Fe-Co-Ni compound FeCoNi (Imm2, #44), +3% uniaxial deformation along [010] | LDA (remark: doubtful) | near-Fermi-level density of states (DOS, window half-width ≈ 0.2 eV): 1.514 states/eV per atom | near-E_F spin polarization: -19.60 %
Sr₂TiSnO₆ (strontium titanium tin oxide) (P4/mmm, #123), at the lattice parameters of Ba₂TiSnO₆ | PBE (remark: doubtful) | hole effective mass (harmonic mean over directions): 1.151 m₀
CuP2SbSe6 (P-31c), +0.8% biaxial strain in the (11-20) plane | PBE+D3(BJ) | volume: 23.6 Å^3/atom
LaYCr₂O₆ (lanthanum yttrium chromium oxide) (R3, #146), +2% uniaxial deformation along [0001] | revPBE | magnetic moment: 0.00 μB per atom
ferroelectric LiNbO3 (R3c), +1% uniaxial strain along [1-100] | GLLB-SC (remark: doubtful) | electron effective mass: 1.56 m₀
Ta-Nb-Ti-Co compound TaNb₂TiCo₈ (P3m1, #156), +0.5% uniaxial deformation along [0001] | PBE | magnetic moment: 0.32 μB per atom
anatase titanium(IV) oxide, ε_biax = -1.6% in the (100) plane | GFN1-xTB (tight binding) (remark: doubtful) | hole effective mass (harmonic mean over directions): 1.169 m₀ [measured: unstrained TiO2 (anatase, I41/amd): hole mass = 0.8 m_e (298 K)]
ordered Sn₀.₅Ge₀.₅Se (R3̄m, #166), ε_biax = +0.5% in the (0001) plane | PBE | volume: 25.6 Å^3/atom
IrCoSi₄ (iridium cobalt silicide) (R3̄m, #166), under 2 GPa | SevenNet-0 (machine-learned potential) | volume: 14.2 Å^3/atom
BaBiO₂Cl (Cmcm, #63), ε_biax = +1% in the (001) plane | LDA | electron effective mass: 0.85 m₀
FeIrP (iron iridium phosphide) (Amm2, #38), ε_biax = -1% in the (001) plane | PBE | theoretical bandgap energy: 0.00 eV
Mg-Eu compound MgEu (Pm3̄m, #221), -2% uniaxial deformation along [001] | PBE | volume: 31.8 Å^3/atom